Relaxed structures from a DFT study of As at the Σ5 (310)[001] symmetric tilt grain boundary in bcc Mo

They can include metastable forms and reference structures, such as a clean host or a free molecule. Learned potentials proposed many of the starting structures, and made any amorphous part.

A periodic cell (AsMo129), relaxed in r2SCAN with the first 15 atoms held:
130
Lattice="7.8769 4.9818 0 -7.8769 4.9818 0 0 0 26.3914" pbc="T T T"
Mo -4.726 4.444 0
Mo -1.575 4.444 0
Mo 1.575 4.444 0
Mo 4.726 4.444 0
Mo 0 9.426 0
Mo -1.998 1.502 1.194
Mo 1.153 1.502 1.194
Mo -3.573 6.484 1.194
Mo -0.422 6.484 1.194
Mo 2.728 6.484 1.194
Mo -1.153 1.502 25.198
Mo 1.998 1.502 25.198
Mo -2.728 6.484 25.198
Mo 0.422 6.484 25.198
Mo 3.573 6.484 25.198
Mo -3.465 3.5 2.115
Mo -0.315 3.5 2.115
Mo 2.836 3.501 2.115
Mo -1.89 8.482 2.114
Mo 1.261 8.483 2.114
Mo -0.332 0.49 3.111
Mo -5.057 5.473 3.108
Mo -1.907 5.474 3.114
Mo 1.243 5.471 3.108
Mo 4.395 5.471 3.113
Mo -1.896 2.501 4.116
Mo 1.255 2.502 4.117
Mo -3.471 7.481 4.122
Mo -0.322 7.482 4.118
Mo 2.831 7.484 4.118
Mo -6.62 4.487 5.103
Mo -3.468 4.487 5.103
Mo -0.317 4.489 5.106
Mo 2.837 4.487 5.107
Mo 5.984 4.486 5.102
Mo -0.317 1.497 6.094
Mo -5.039 6.477 6.094
Mo -1.892 6.481 6.112
Mo 1.256 6.475 6.089
Mo 4.408 6.478 6.098
Mo -5.038 3.493 7.108
Mo -1.89 3.495 7.104
Mo 1.263 3.495 7.11
Mo 4.411 3.495 7.103
Mo -0.314 8.474 7.093
Mo -6.603 5.488 8.083
Mo -3.463 5.482 8.099
Mo -0.307 5.483 8.098
Mo 2.839 5.484 8.102
Mo 5.988 5.49 8.094
Mo -3.454 2.484 9.085
Mo -0.306 2.493 9.077
Mo 2.848 2.484 9.088
Mo -1.883 7.468 9.098
Mo 1.276 7.459 9.068
Mo -0.288 9.499 10.034
Mo -5.033 4.499 10.085
Mo -1.896 4.483 10.098
Mo 1.261 4.498 10.088
Mo 4.404 4.492 10.099
Mo -1.862 1.479 11.109
Mo 1.284 1.491 11.078
Mo -3.432 6.478 11.105
Mo -0.287 6.461 11.076
Mo 2.848 6.464 11.102
As -1.839 8.512 11.897
Mo -3.564 3.472 11.996
Mo -0.39 3.479 11.994
Mo 2.709 3.474 12.027
Mo 1.184 8.486 11.98
Mo 0.029 0.551 13.216
Mo 4.73 5.432 13.211
Mo -4.703 5.524 13.195
Mo -1.576 5.465 13.205
Mo 1.559 5.513 13.211
Mo -1.242 8.411 14.349
Mo -2.752 3.458 14.384
Mo 0.387 3.459 14.402
Mo 3.493 3.461 14.424
Mo 1.99 8.444 14.378
Mo -1.289 1.46 15.303
Mo 1.856 1.46 15.303
Mo -2.877 6.44 15.308
Mo 3.447 6.449 15.283
Mo 0.277 6.462 15.292
Mo -4.423 4.475 16.303
Mo -1.266 4.479 16.309
Mo 1.882 4.486 16.307
Mo 5.042 4.472 16.299
Mo 0.295 9.45 16.282
Mo -2.847 2.464 17.306
Mo 0.304 2.464 17.31
Mo 3.456 2.469 17.32
Mo -1.269 7.456 17.299
Mo 1.876 7.456 17.308
Mo -5.993 5.471 18.293
Mo -2.841 5.467 18.296
Mo 0.307 5.471 18.294
Mo 3.459 5.472 18.289
Mo 6.609 5.465 18.288
Mo -4.415 3.48 19.286
Mo -1.266 3.478 19.288
Mo 1.886 3.482 19.289
Mo 5.04 3.478 19.286
Mo 0.312 8.463 19.28
Mo 0.313 1.481 20.296
Mo -4.415 6.462 20.296
Mo -1.263 6.464 20.292
Mo 1.889 6.464 20.295
Mo 5.039 6.463 20.295
Mo -5.984 4.474 21.288
Mo -2.833 4.474 21.289
Mo 0.317 4.475 21.289
Mo 3.467 4.475 21.288
Mo 6.618 4.474 21.288
Mo -1.256 2.491 22.274
Mo 1.895 2.491 22.273
Mo -2.831 7.472 22.273
Mo 0.32 7.474 22.272
Mo 3.47 7.472 22.273
Mo 0.33 0.483 23.28
Mo -4.396 5.465 23.28
Mo -1.245 5.466 23.279
Mo 1.905 5.465 23.279
Mo 5.056 5.466 23.28
Mo -2.837 3.497 24.279
Mo 0.314 3.496 24.28
Mo 3.465 3.496 24.279
Mo -1.261 8.478 24.279
Mo 1.889 8.478 24.279

A periodic cell (AsMo129), relaxed in r2SCAN with the first 15 atoms held:
130
Lattice="7.8769 4.9818 0 -7.8769 4.9818 0 0 0 26.3914" pbc="T T T"
Mo -4.726 4.444 0
Mo -1.575 4.444 0
Mo 1.575 4.444 0
Mo 4.726 4.444 0
Mo 0 9.426 0
Mo -1.998 1.502 1.194
Mo 1.153 1.502 1.194
Mo -3.573 6.484 1.194
Mo -0.422 6.484 1.194
Mo 2.728 6.484 1.194
Mo -1.153 1.502 25.198
Mo 1.998 1.502 25.198
Mo -2.728 6.484 25.198
Mo 0.422 6.484 25.198
Mo 3.573 6.484 25.198
Mo -3.477 3.496 2.112
Mo -0.327 3.496 2.114
Mo 2.823 3.496 2.114
Mo -1.904 8.477 2.111
Mo 1.248 8.478 2.114
Mo -0.35 0.483 3.11
Mo -5.076 5.466 3.11
Mo -1.925 5.466 3.11
Mo 1.226 5.465 3.109
Mo 4.376 5.465 3.111
Mo -1.923 2.491 4.115
Mo 1.227 2.491 4.117
Mo -3.499 7.473 4.118
Mo -0.347 7.473 4.118
Mo 2.803 7.472 4.115
Mo -6.653 4.477 5.101
Mo -3.501 4.475 5.099
Mo -0.35 4.474 5.102
Mo 2.8 4.475 5.102
Mo 5.95 4.475 5.099
Mo -0.36 1.483 6.096
Mo -5.088 6.468 6.096
Mo -1.934 6.464 6.091
Mo 1.216 6.463 6.091
Mo 4.366 6.463 6.093
Mo -5.093 3.479 7.095
Mo -1.94 3.478 7.101
Mo 1.207 3.484 7.104
Mo 4.361 3.481 7.105
Mo -0.366 8.461 7.103
Mo -6.671 5.472 8.099
Mo -3.523 5.466 8.08
Mo -0.365 5.471 8.092
Mo 2.784 5.463 8.098
Mo 5.937 5.466 8.095
Mo -3.523 2.462 9.068
Mo -0.363 2.472 9.086
Mo 2.784 2.47 9.093
Mo -1.942 7.45 9.077
Mo 1.209 7.457 9.063
Mo -5.123 4.47 10.075
Mo -1.994 4.465 10.06
Mo 1.18 4.485 10.107
Mo 4.353 4.481 10.093
Mo -0.385 9.457 10.091
Mo -3.534 6.444 11.046
Mo -1.919 1.478 11.088
Mo 1.208 1.483 11.083
Mo -0.39 6.436 11.064
Mo 2.797 6.451 11.079
Mo -3.643 3.437 12.008
Mo -0.532 3.531 12.03
Mo 2.691 3.479 12.013
Mo -2.035 8.439 12.016
Mo 1.112 8.434 11.995
Mo -4.776 5.497 13.145
Mo 0.005 0.531 13.186
Mo 1.626 5.521 13.235
Mo 4.716 5.524 13.196
As -1.221 5.66 13.391
Mo -2.624 3.588 14.327
Mo 0.475 3.456 14.406
Mo 3.611 3.457 14.388
Mo -1.11 8.489 14.396
Mo 2.031 8.467 14.381
Mo -1.236 1.501 15.291
Mo 1.928 1.484 15.306
Mo -2.77 6.462 15.296
Mo 3.513 6.483 15.304
Mo 0.391 6.473 15.389
Mo -4.331 4.505 16.283
Mo -1.165 4.483 16.339
Mo 1.974 4.485 16.326
Mo 5.105 4.497 16.298
Mo 0.375 9.48 16.308
Mo -2.784 2.492 17.294
Mo 0.375 2.476 17.32
Mo 3.518 2.49 17.323
Mo -1.213 7.473 17.326
Mo 1.958 7.478 17.325
Mo -5.931 5.484 18.294
Mo -2.783 5.49 18.299
Mo 0.378 5.485 18.323
Mo 3.527 5.489 18.297
Mo 6.668 5.487 18.295
Mo -4.357 3.499 19.288
Mo -1.211 3.495 19.288
Mo 1.94 3.494 19.299
Mo 5.091 3.496 19.29
Mo 0.366 8.481 19.293
Mo 0.359 1.496 20.299
Mo -4.366 6.477 20.301
Mo -1.217 6.477 20.302
Mo 1.937 6.48 20.303
Mo 5.086 6.479 20.294
Mo -5.946 4.486 21.291
Mo -2.796 4.484 21.289
Mo 0.354 4.484 21.297
Mo 3.506 4.487 21.292
Mo 6.656 4.486 21.293
Mo -1.226 2.499 22.277
Mo 1.926 2.498 22.277
Mo -2.801 7.48 22.276
Mo 0.35 7.482 22.277
Mo 3.503 7.482 22.276
Mo 0.35 0.489 23.282
Mo -4.377 5.472 23.282
Mo -1.227 5.472 23.283
Mo 1.925 5.471 23.284
Mo 5.076 5.471 23.281
Mo -2.824 3.499 24.279
Mo 0.326 3.498 24.282
Mo 3.477 3.499 24.28
Mo -1.248 8.482 24.281
Mo 1.903 8.481 24.279

A periodic cell (AsMo130), relaxed in r2SCAN with the first 15 atoms held:
131
Lattice="7.8769 4.9818 0 -7.8769 4.9818 0 0 0 26.3914" pbc="T T T"
Mo -4.726 4.444 0
Mo -1.575 4.444 0
Mo 1.575 4.444 0
Mo 4.726 4.444 0
Mo 0 9.426 0
Mo -1.998 1.502 1.194
Mo 1.153 1.502 1.194
Mo -3.573 6.484 1.194
Mo -0.422 6.484 1.194
Mo 2.728 6.484 1.194
Mo -1.153 1.502 25.198
Mo 1.998 1.502 25.198
Mo -2.728 6.484 25.198
Mo 0.422 6.484 25.198
Mo 3.573 6.484 25.198
Mo -3.455 3.497 2.098
Mo -0.304 3.497 2.097
Mo 2.846 3.497 2.097
Mo -1.879 8.479 2.096
Mo 1.272 8.479 2.095
Mo -0.319 0.487 3.093
Mo -5.046 5.468 3.091
Mo -1.894 5.468 3.093
Mo 1.256 5.468 3.093
Mo 4.407 5.468 3.092
Mo -1.879 2.497 4.092
Mo 1.273 2.498 4.091
Mo -3.452 7.48 4.09
Mo -0.301 7.479 4.093
Mo 2.848 7.481 4.094
Mo -6.596 4.48 5.067
Mo -3.444 4.482 5.074
Mo -0.296 4.484 5.073
Mo 2.855 4.485 5.071
Mo 6.007 4.484 5.072
Mo -0.289 1.495 6.059
Mo -5.014 6.473 6.051
Mo -1.863 6.475 6.059
Mo 1.285 6.474 6.062
Mo 4.436 6.477 6.057
Mo -5.011 3.493 7.067
Mo -1.858 3.496 7.064
Mo 1.291 3.492 7.06
Mo 4.448 3.494 7.051
Mo -0.283 8.47 7.063
Mo -6.574 5.473 8.03
Mo 2.876 5.493 8.049
Mo -3.424 5.482 8.052
Mo -0.277 5.483 8.059
Mo 6.037 5.489 8.051
Mo -3.416 2.489 9.033
Mo -0.269 2.49 9.032
Mo 2.896 2.487 8.996
Mo -1.836 7.462 9.03
Mo 1.305 7.469 9.038
Mo -4.986 4.48 10.046
Mo -1.848 4.49 10.05
Mo 1.303 4.507 10.013
Mo 4.502 4.532 9.982
Mo -0.271 9.459 10.041
Mo 1.331 1.435 10.892
Mo -3.385 6.441 11.023
Mo 2.881 6.489 11.044
Mo -1.814 1.488 11.061
Mo -0.262 6.461 11.062
Mo 3.014 3.621 11.781
Mo -3.472 3.445 11.964
Mo -0.33 3.522 11.975
Mo -1.913 8.444 11.967
Mo 1.222 8.439 11.973
Mo -0.101 0.429 13.196
As 1.576 2.293 13.195
Mo -4.619 5.414 13.196
Mo -1.578 5.541 13.195
Mo 1.579 5.503 13.194
Mo 4.737 5.541 13.193
Mo -2.809 3.462 14.427
Mo 3.481 3.523 14.419
Mo -1.253 8.428 14.43
Mo 1.933 8.436 14.421
Mo 0.143 3.622 14.614
Mo -2.91 6.471 15.331
Mo 0.274 6.49 15.347
Mo 3.417 6.462 15.331
Mo -1.338 1.461 15.368
Mo 1.822 1.436 15.5
Mo 5 4.491 16.342
Mo 0.261 9.464 16.346
Mo -4.453 4.479 16.351
Mo -1.349 4.536 16.41
Mo 1.85 4.51 16.38
Mo -2.887 2.482 17.361
Mo 0.26 2.488 17.395
Mo 3.425 2.492 17.361
Mo -1.308 7.473 17.359
Mo 1.848 7.472 17.354
Mo -2.883 5.49 18.343
Mo 0.277 5.495 18.345
Mo 3.432 5.485 18.335
Mo 6.578 5.485 18.342
Mo -6.026 5.475 18.364
Mo -4.444 3.49 19.329
Mo -1.297 3.495 19.34
Mo 1.859 3.493 19.333
Mo 5.009 3.498 19.329
Mo 0.284 8.476 19.325
Mo 0.287 1.492 20.341
Mo -4.438 6.478 20.332
Mo -1.286 6.478 20.335
Mo 1.865 6.475 20.331
Mo 5.012 6.476 20.332
Mo -6.002 4.481 21.326
Mo -2.853 4.484 21.321
Mo 0.299 4.485 21.321
Mo 3.45 4.484 21.32
Mo 6.599 4.483 21.319
Mo -1.273 2.498 22.303
Mo 1.878 2.499 22.302
Mo -2.847 7.48 22.3
Mo 0.304 7.481 22.298
Mo 3.453 7.48 22.299
Mo 0.321 0.487 23.301
Mo -4.406 5.471 23.299
Mo -1.256 5.469 23.3
Mo 1.895 5.47 23.299
Mo 5.045 5.468 23.298
Mo -2.847 3.497 24.297
Mo 0.304 3.498 24.297
Mo 3.454 3.497 24.297
Mo -1.272 8.479 24.296
Mo 1.879 8.479 24.299

A periodic cell (AsMo129), relaxed in r2SCAN with the first 15 atoms held:
130
Lattice="7.8769 4.9818 0 -7.8769 4.9818 0 0 0 26.3914" pbc="T T T"
Mo -4.726 4.444 0
Mo -1.575 4.444 0
Mo 1.575 4.444 0
Mo 4.726 4.444 0
Mo 0 9.426 0
Mo -1.998 1.502 1.194
Mo 1.153 1.502 1.194
Mo -3.573 6.484 1.194
Mo -0.422 6.484 1.194
Mo 2.728 6.484 1.194
Mo -1.153 1.502 25.198
Mo 1.998 1.502 25.198
Mo -2.728 6.484 25.198
Mo 0.422 6.484 25.198
Mo 3.573 6.484 25.198
Mo -3.47 3.497 2.115
Mo -0.32 3.496 2.11
Mo 2.832 3.496 2.114
Mo -1.895 8.478 2.113
Mo 1.256 8.479 2.108
Mo -0.338 0.485 3.111
Mo -5.064 5.466 3.113
Mo -1.914 5.467 3.114
Mo 1.238 5.468 3.11
Mo 4.388 5.466 3.111
Mo -1.903 2.495 4.118
Mo 1.249 2.495 4.119
Mo -3.481 7.476 4.116
Mo -0.332 7.476 4.122
Mo 2.821 7.478 4.118
Mo -6.628 4.477 5.096
Mo -3.479 4.483 5.112
Mo -0.332 4.476 5.096
Mo 2.82 4.478 5.102
Mo 5.973 4.477 5.101
Mo -0.33 1.482 6.1
Mo -5.058 6.468 6.087
Mo -1.904 6.469 6.092
Mo 1.242 6.465 6.099
Mo 4.395 6.467 6.093
Mo -5.061 3.482 7.101
Mo -1.901 3.48 7.096
Mo 1.246 3.481 7.101
Mo 4.395 3.485 7.099
Mo -0.331 8.461 7.103
Mo -6.632 5.464 8.089
Mo -3.48 5.472 8.1
Mo -0.322 5.463 8.093
Mo 2.824 5.478 8.097
Mo 5.976 5.474 8.095
Mo -3.476 2.456 9.082
Mo -0.328 2.468 9.078
Mo 2.809 2.485 9.061
Mo -1.886 7.461 9.066
Mo 1.249 7.453 9.078
Mo -5.069 4.461 10.07
Mo -1.896 4.451 10.061
Mo 1.247 4.488 10.088
Mo 4.38 4.49 10.08
Mo -0.336 9.464 10.095
Mo -1.866 1.459 11.087
Mo 1.289 1.472 11.082
As -3.449 6.427 11.059
Mo -0.324 6.445 11.09
Mo 2.833 6.464 11.099
Mo -3.527 3.467 11.987
Mo -0.39 3.461 11.999
Mo 2.734 3.473 12.004
Mo -2.026 8.432 12.013
Mo 1.151 8.447 12.008
Mo -0.012 0.533 13.183
Mo -1.529 5.463 13.224
Mo 1.593 5.496 13.207
Mo 4.738 5.526 13.186
Mo -4.695 5.55 13.229
Mo -2.732 3.456 14.398
Mo 0.424 3.467 14.396
Mo 3.555 3.494 14.411
Mo -1.16 8.449 14.372
Mo 2.002 8.484 14.377
Mo -1.255 1.473 15.316
Mo 1.903 1.481 15.3
Mo -2.834 6.468 15.29
Mo 0.317 6.465 15.304
Mo 3.466 6.469 15.301
Mo -4.388 4.496 16.304
Mo -1.242 4.492 16.306
Mo 1.908 4.495 16.311
Mo 5.065 4.492 16.308
Mo 0.339 9.476 16.303
Mo -2.823 2.483 17.314
Mo 0.326 2.485 17.318
Mo 3.479 2.484 17.313
Mo -1.247 7.465 17.307
Mo 1.904 7.468 17.307
Mo -5.972 5.481 18.292
Mo -2.821 5.481 18.291
Mo 0.329 5.483 18.297
Mo 3.48 5.482 18.296
Mo 6.63 5.479 18.299
Mo -4.397 3.492 19.288
Mo -1.245 3.489 19.289
Mo 1.906 3.49 19.291
Mo 5.056 3.49 19.289
Mo 0.329 8.472 19.287
Mo 0.329 1.489 20.298
Mo -4.397 6.472 20.299
Mo -1.246 6.472 20.296
Mo 1.904 6.473 20.297
Mo 5.056 6.472 20.298
Mo -5.971 4.481 21.29
Mo -2.821 4.482 21.29
Mo 0.331 4.481 21.291
Mo 3.482 4.482 21.291
Mo 6.633 4.481 21.291
Mo -1.245 2.496 22.275
Mo 1.905 2.496 22.275
Mo -2.822 7.479 22.275
Mo 0.329 7.478 22.273
Mo 3.481 7.479 22.275
Mo 0.337 0.486 23.281
Mo -4.389 5.469 23.282
Mo -1.239 5.469 23.28
Mo 1.911 5.47 23.28
Mo 5.062 5.469 23.281
Mo -2.833 3.498 24.28
Mo 0.318 3.498 24.28
Mo 3.468 3.498 24.28
Mo -1.258 8.479 24.279
Mo 1.894 8.479 24.28

A periodic cell (AsMo129), relaxed in r2SCAN with the first 15 atoms held:
130
Lattice="7.8769 4.9818 0 -7.8769 4.9818 0 0 0 26.3914" pbc="T T T"
Mo -4.726 4.444 0
Mo -1.575 4.444 0
Mo 1.575 4.444 0
Mo 4.726 4.444 0
Mo 0 9.426 0
Mo -1.998 1.502 1.194
Mo 1.153 1.502 1.194
Mo -3.573 6.484 1.194
Mo -0.422 6.484 1.194
Mo 2.728 6.484 1.194
Mo -1.153 1.502 25.198
Mo 1.998 1.502 25.198
Mo -2.728 6.484 25.198
Mo 0.422 6.484 25.198
Mo 3.573 6.484 25.198
Mo -3.472 3.5 2.115
Mo -0.322 3.497 2.113
Mo 2.83 3.499 2.113
Mo -1.897 8.48 2.12
Mo 1.254 8.479 2.119
Mo -0.34 0.488 3.111
Mo -5.068 5.472 3.116
Mo -1.917 5.471 3.114
Mo 1.234 5.469 3.114
Mo 4.388 5.47 3.113
Mo -1.912 2.495 4.12
Mo 1.242 2.495 4.12
Mo -3.483 7.477 4.114
Mo -0.335 7.482 4.128
Mo 2.812 7.479 4.114
Mo -6.637 4.481 5.101
Mo -3.486 4.477 5.109
Mo -0.334 4.479 5.102
Mo 2.816 4.48 5.107
Mo 5.967 4.479 5.102
Mo -0.338 1.487 6.092
Mo -5.065 6.469 6.099
Mo -1.917 6.467 6.095
Mo 1.24 6.469 6.097
Mo 4.385 6.468 6.097
Mo -5.063 3.482 7.101
Mo -1.913 3.492 7.103
Mo 1.237 3.493 7.101
Mo 4.382 3.481 7.097
Mo -0.34 8.461 7.107
Mo -6.625 5.486 8.086
Mo -3.485 5.481 8.1
Mo -0.335 5.456 8.102
Mo 2.808 5.478 8.095
Mo 5.939 5.489 8.066
Mo -3.483 2.488 9.079
Mo -0.332 2.469 9.089
Mo 2.809 2.481 9.087
Mo -1.935 7.436 9.06
Mo 1.251 7.451 9.074
As -0.377 9.467 10.038
Mo -5.075 4.489 10.088
Mo -1.934 4.494 10.092
Mo 1.243 4.491 10.09
Mo 4.384 4.493 10.075
Mo -1.89 1.488 11.072
Mo 1.271 1.491 11.103
Mo -3.463 6.474 11.103
Mo -0.325 6.46 11.074
Mo 2.828 6.467 11.083
Mo -3.574 3.473 12.004
Mo -0.42 3.489 12.004
Mo 2.736 3.484 12
Mo 1.168 8.443 11.992
Mo -1.969 8.491 11.975
Mo -4.729 5.526 13.197
Mo -1.577 5.532 13.189
Mo 1.593 5.538 13.197
Mo 4.761 5.528 13.185
Mo 0.026 0.558 13.253
Mo -2.717 3.482 14.388
Mo 0.448 3.492 14.381
Mo 3.588 3.47 14.378
Mo -1.154 8.448 14.369
Mo 1.999 8.457 14.367
Mo -1.248 1.48 15.303
Mo 1.898 1.475 15.31
Mo -2.827 6.459 15.316
Mo 0.326 6.463 15.309
Mo 3.479 6.462 15.304
Mo -4.382 4.489 16.305
Mo -1.23 4.491 16.302
Mo 1.922 4.493 16.303
Mo 5.071 4.492 16.304
Mo 0.342 9.47 16.305
Mo -2.815 2.483 17.312
Mo 0.339 2.484 17.311
Mo 3.488 2.483 17.311
Mo -1.237 7.465 17.307
Mo 1.914 7.465 17.308
Mo -5.965 5.479 18.296
Mo -2.814 5.479 18.298
Mo 0.337 5.479 18.296
Mo 3.489 5.479 18.295
Mo 6.638 5.479 18.294
Mo -4.389 3.488 19.288
Mo -1.238 3.49 19.287
Mo 1.912 3.49 19.289
Mo 5.062 3.489 19.287
Mo 0.337 8.471 19.288
Mo 0.335 1.49 20.297
Mo -4.391 6.471 20.297
Mo -1.24 6.472 20.296
Mo 1.91 6.472 20.296
Mo 5.06 6.472 20.297
Mo -5.966 4.482 21.29
Mo -2.815 4.481 21.29
Mo 0.336 4.481 21.29
Mo 3.487 4.481 21.29
Mo 6.637 4.482 21.29
Mo -1.242 2.497 22.274
Mo 1.908 2.496 22.275
Mo -2.817 7.479 22.274
Mo 0.334 7.479 22.274
Mo 3.484 7.478 22.274
Mo 0.339 0.488 23.28
Mo -4.387 5.469 23.281
Mo -1.237 5.471 23.28
Mo 1.914 5.47 23.281
Mo 5.065 5.471 23.28
Mo -2.831 3.499 24.279
Mo 0.32 3.498 24.278
Mo 3.47 3.499 24.28
Mo -1.256 8.481 24.28
Mo 1.894 8.48 24.28

A periodic cell (AsMo130), relaxed in r2SCAN with the first 15 atoms held:
131
Lattice="7.8769 4.9818 0 -7.8769 4.9818 0 0 0 26.3914" pbc="T T T"
Mo -4.726 4.444 0
Mo -1.575 4.444 0
Mo 1.575 4.444 0
Mo 4.726 4.444 0
Mo 0 9.426 0
Mo -1.998 1.502 1.194
Mo 1.153 1.502 1.194
Mo -3.573 6.484 1.194
Mo -0.422 6.484 1.194
Mo 2.728 6.484 1.194
Mo -1.153 1.502 25.198
Mo 1.998 1.502 25.198
Mo -2.728 6.484 25.198
Mo 0.422 6.484 25.198
Mo 3.573 6.484 25.198
Mo -3.492 3.482 2.1
Mo -0.34 3.482 2.095
Mo 2.812 3.484 2.097
Mo -1.915 8.465 2.101
Mo 1.235 8.464 2.096
Mo -0.369 0.463 3.09
Mo -5.095 5.446 3.088
Mo -1.945 5.446 3.087
Mo 1.205 5.447 3.095
Mo 4.357 5.442 3.09
Mo -1.953 2.465 4.092
Mo 1.198 2.463 4.094
Mo -3.527 7.448 4.097
Mo -0.378 7.447 4.099
Mo 2.773 7.445 4.094
Mo -6.691 4.439 5.068
Mo -3.539 4.443 5.073
Mo -0.388 4.44 5.062
Mo 2.765 4.443 5.07
Mo 5.914 4.446 5.079
Mo -0.405 1.443 6.063
Mo -5.127 6.423 6.057
Mo -1.974 6.428 6.054
Mo 1.175 6.43 6.074
Mo 4.324 6.421 6.061
Mo -5.146 3.427 7.056
Mo -2.002 3.433 7.059
Mo 1.158 3.441 7.052
Mo 4.315 3.435 7.074
Mo -0.414 8.412 7.074
Mo -6.742 5.415 8.027
Mo -3.583 5.412 8.038
Mo -0.428 5.405 8.024
Mo 2.736 5.417 8.05
Mo 5.88 5.412 8.074
Mo -3.582 2.395 9.042
Mo -0.461 2.441 9.007
Mo 2.722 2.434 9.005
Mo -2.021 7.402 9.031
Mo 1.131 7.407 9.065
Mo -5.215 4.367 9.963
Mo -2.052 4.389 10.043
Mo 1.161 4.422 10.018
Mo 4.301 4.404 10.08
Mo -0.451 9.367 10.088
Mo 1.06 1.542 10.853
Mo -0.464 6.29 10.925
Mo -1.997 1.426 11.047
Mo -3.624 6.346 10.992
Mo 2.761 6.355 11.012
Mo -3.708 3.396 12.019
Mo 2.677 3.389 12.033
Mo -0.487 3.494 12.006
Mo -2.145 8.33 12.059
As -5.694 5.038 12.404
Mo 0.768 7.887 12.352
Mo -0.232 0.611 13.097
Mo 4.724 5.531 13.197
Mo 1.701 5.523 13.251
Mo -1.257 5.639 13.3
Mo -3.817 5.98 13.6
Mo -2.605 3.524 14.39
Mo 0.491 3.486 14.409
Mo -1.116 8.552 14.432
Mo 3.611 3.576 14.461
Mo 2.133 8.576 14.48
Mo -1.163 1.544 15.343
Mo 3.565 6.562 15.341
Mo 2.039 1.573 15.359
Mo 0.457 6.563 15.354
Mo -2.59 6.6 15.585
Mo 0.448 9.557 16.325
Mo -1.106 4.531 16.359
Mo -4.246 4.575 16.367
Mo 1.993 4.577 16.358
Mo 5.154 4.586 16.388
Mo 0.433 2.538 17.354
Mo -2.721 2.559 17.36
Mo 3.562 2.561 17.386
Mo 2.014 7.541 17.355
Mo -1.115 7.553 17.4
Mo -5.881 5.542 18.341
Mo 0.432 5.538 18.345
Mo 3.569 5.546 18.334
Mo 6.721 5.544 18.341
Mo -2.721 5.53 18.389
Mo -4.312 3.54 19.329
Mo -1.161 3.537 19.332
Mo 1.98 3.541 19.332
Mo 0.421 8.53 19.329
Mo 5.135 3.547 19.352
Mo 0.396 1.534 20.335
Mo -4.332 6.515 20.338
Mo -1.177 6.516 20.345
Mo 1.972 6.515 20.334
Mo 5.124 6.519 20.33
Mo -5.915 4.517 21.321
Mo -2.764 4.512 21.332
Mo 0.388 4.517 21.321
Mo 3.534 4.519 21.321
Mo 6.685 4.518 21.322
Mo -1.201 2.524 22.299
Mo 1.948 2.525 22.3
Mo -2.777 7.505 22.304
Mo 0.376 7.509 22.299
Mo 3.526 7.507 22.299
Mo 0.366 0.507 23.299
Mo -4.361 5.489 23.3
Mo -1.209 5.487 23.303
Mo 1.941 5.488 23.3
Mo 5.093 5.489 23.296
Mo -2.818 3.505 24.299
Mo 0.333 3.507 24.296
Mo 3.485 3.508 24.295
Mo -1.24 8.489 24.295
Mo 1.909 8.489 24.295
